- MgZnO2 (R-3m, No. 166): DFT-r2SCAN (remark: doubtful: it includes the strain energy of another functional's geometry) energy relative to the Cm structure -4.10 meV/atom
- SiGe (P63/mmc): r2SCAN+rVV10 (remark: doubtful: it includes the strain energy of another functional's geometry) energy relative to the Cm structure 435.1 meV/atom
- β-carborundum: PET-MAD-S 1.6 (machine-learned potential) energy relative to the Cm structure -978.1 meV/atom